[hybrid DFT (HSE06)] Zr2CrAu in Fm-3m (remark: doubtful: a missing or small moment may come from starting with too little spin, or none; without LO-TO splitting): highest-frequency Γ mode without LO–TO splitting = 196 cm^-1
[MACE-MPA-0 (machine-learned potential)] Pb4ZnS3Se2 in I4mm (remark: without LO-TO splitting): highest-frequency Γ mode without LO–TO splitting = 248 cm^-1